DFT results

When In3UI7 in P1 is calculated with r2SCAN+U, the magnetic moment on the uranium atom is 2.12 Bohr magnetons.
We ran r²SCAN on Ag3 Al2 Zn2 in P$\bar{1}$ and found that its plasma frequency ω$_p$ is 7.24 eV, its v$_F$,rms is 10.9 ×10⁵ m/s, its ρ$_0$ × λ is 10.8 ×10⁻¹⁶ Ω m², its minimum plasma frequency is 6.48 eV, its ω$_p$,max is 7.62 eV and its best-axis ρλ is 9.61 ×10⁻¹⁶ Ω m².